Computed values

According to LDA, a neutral Mg interstitial in Rb2MgZnF6 in P4/mmm (30-atom cell, from the pure elements) (remark: doubtful: it includes the strain energy of another functional's geometry) has a ΔE$_f$ of 0.6 eV.
At the PET-OMAD-S (machine-learned potential) level, V$_\text{Pt}^{0}$ (site 3 of 3) in Ga$_3$ZnPt$_4$La$_2$ in P$\bar{4}$m2 (30-atom supercell, referenced to the pure elements) shows a ΔE$_f$ of 2.0 eV.
According to TM, V$_\text{In}^{0}$ in Ga$_2$CuInO$_4$ in C2/m (32-atom supercell, referenced to the pure elements) (remark: doubtful: it includes the strain energy of another functional's geometry) has a ΔE$_f$ of 0.6 eV.
At the LDA level, V$_\text{Hf}^{0}$ in TaHfC$_2$ in R$\bar{3}$m (28-atom supercell, referenced to the pure elements) (remark: doubtful: it includes the strain energy of another functional's geometry) shows a ΔE$_f$ of 7.1 eV.
At the r2SCAN+rVV10 level, a neutral Fe vacancy (site 6 of 6) in MnFe14Ga in Cmmm (32-atom cell, from the pure elements) (remark: doubtful: it includes the strain energy of another functional's geometry) shows a ΔE$_f$ of 2.0 eV.
According to HSE06, V$_\text{Se}^{0}$ (site 6 of 6) in a sheet of BiScSb$_2$Se$_6$ (20-atom supercell, referenced to the pure elements) (remark: doubtful: it includes the strain energy of another functional's geometry) has a ΔE$_f$ of 1.8 eV.
At the r²SCAN level, V$_\text{Zn}^{0}$ (next to 10 Pt and 2 Zn) in Zn$_3$Pt$_5$ in Cmmm (32-atom host supercell, Pt-rich regime) shows a ΔE$_f$ of 0.9 eV.
At the HSE06 level, a neutral P vacancy (next to 1 Ga and 3 In) in In4GaP2As3 in P1 (30-atom cell, from the pure elements) (remark: doubtful: it includes the strain energy of another functional's geometry) shows a ΔE$_f$ of 3.1 eV.